cesium iron oxide Cs6Fe2O5 (Cm, No. 8), Al_Fe (site 1 of 2), substitution level 1/4 by rev-vdW-DF2+U → total spin magnetic moment of the cell 3 Bohr magnetons, largest local magnetic moment (spin contribution) 3.603 Bohr magnetons
barium yttrium silver telluride BaYAgTe3 (Cmcm, No. 63), Sb_Te (3-fold site), substitution level 1/18 by r²SCAN → calculated widest band gap in the vicinity of the Fermi level 0.942 eV, calculated E_gap (HOMO-LUMO) 0.000 eV
ScPtIn2 intermetallic (Cmcm, No. 63) by r2SCAN+SOC → electronic DOS in a window of about ±0.2 eV centered on the Fermi energy 0.415 states/eV per atom
mercury zinc selenide Hg3ZnSe4 (I-42m, No. 121), (1 0 0) slab, 12.0 Å thick by r²SCAN → mean distance to the closest neighbouring atom 2.484 Å, height difference between the highest and lowest nuclei in the film 12.45 Å, shortest interatomic contact 2.370 Å
Cs2Al2P2S (C2/m, No. 12) by PBEsol → V/N 27 Å3/atom
Co4NiAg3 intermetallic (Cmmm, No. 65) by PBEsol → density 10.02 g/cm^3, mean distance to the closest neighbouring atom 2.565 Å, lattice parameter a 7.376 Å, b lattice parameter 7.701 Å, cell length c 3.605 Å, mean nearest-neighbour (NN) distance of nickel for a coordination number of 12 2.595 Å
La4InGa3 (R-3m), (11-20) surface, 5.3 Å film by HSE12s (remark: doubtful: the cells may differ in a second way, such as a distortion that only some of them made, so their differences needn't come from the stated change) → work function 2.9 eV
K9Ba9Sb8Te (R3m, No. 160), widely separated impurity pair by PBEsol → calculated widest band gap in the vicinity of the Fermi level 0.546 eV, calculated E_gap (HOMO-LUMO) 0.000 eV
ytterbium cobalt nickel silicide Yb2Co3NiSi4 (C222, No. 21) by PBEsol → V/N 14 Å3/atom
CaPd2Sn intermetallic (P63/mmc, No. 194), (10-10) slab, 7.9 Å thick by r²SCAN → surface energy per unit area 1.2 J/m^2
SrCaNI (R3m, No. 160), neutral Ca_i, 28-atom host supercell, chemical potentials taken from the elemental phases by PBEsol → formation enthalpy 3.9 eV
CaLa3Pt8 intermetallic (R3m, No. 160), neutral Va_Pt (site 2 of 4), 48-atom host supercell, chemical potentials taken from the elemental phases by r2SCAN+D3(BJ)-ATM+SOC → formation enthalpy 2.6 eV
zirconium copper arsenide Zr4CuAs (P4/mcc, No. 124), (1 0 1) slab, 4.1 Å thick by r²SCAN → calculated electronic band gap 0.0 eV
lead cadmium telluride Pb4CdTe5 (C2/m, No. 12), Bi_Pb (site 2 of 2), substitution level 1/12 by SCAN+rVV10 → calculated E_gap (HOMO-LUMO) 0.000 eV
AlNbCN (P3m1, No. 156), (11-20) slab, 4.8 Å thick by HSE06 → electronic DOS in a window of about ±0.2 eV centered on the Fermi energy 0.148 states/eV per atom
In5N2PAs2 (Imm2, No. 44), neutral Va_In (next to 3 N), cell size N_atoms = 30 by r²SCAN (remark: doubtful: the result may have an error that comes from the set-up or the analysis) → average nearest-neighbor outward relaxation at the defect site 0.436 Å